Calculated properties

According to r²SCAN+U, the sodium nickel ruthenium oxide Na2Ni3RuO8 (P-1) has a V/N of 11.7 Å^3/atom.